Simulation summary

| compound | symmetry | method | enthalpy of formation [eV atom⁻¹] |
|---|---|---|---|
| InNa2I3 | Immm, No. 71 | DFT-r2SCAN | -1.26 |
| KSeO4 | P-1, No. 2 | DFT-PBEsol | -1.01 |
| Li2GeSTe2 | P3m1 | DFT-HSE06 | -0.50 |
| GaGeO3 | P-31m, No. 162 | DFT-PBEsol | -1.71 |
| Al3Ga2ZnMg3 | P-62m, No. 189 | DFT-r2SCAN | -0.11 |
| Mn2SrBa2O8 | R-3m, No. 166 | DFT-PBEsol | -2.38 |
| Bi3ScLu5Te3 | Cm, No. 8 | DFT-r2SCAN | -1.11 |
| AgKRb4Te2H2 | I4/mmm, No. 139 | PET-MAD-S 1.6 (machine-learned potential) | -0.68 |
| ZrTeHBr | R3m | RPA@r2SCAN | -1.12 |
| SnRu2Ba | R-3m, No. 166 | DFT-r2SCAN | -0.05 |
| Al2BaGe2O8 | P-3, No. 147 | DFT-r2SCAN | -2.68 |
| ordered Mg0.75Zn0.25O | Cmmm, No. 65 | MACE-MPA-0 (machine-learned potential) | -2.49 |